## F/Ir(100) with 10.2 F atoms nm⁻² adsorbed on the originally clean surface, 1.18 nm² surface cell
rev-vdW-DF2//r2SCAN+rVV10 results
remark: r2SCAN+rVV10 missed its lab check on level shifts
surface work function: 6.69 eV
ΔΦ relative to the unmodified surface: 0.89 eV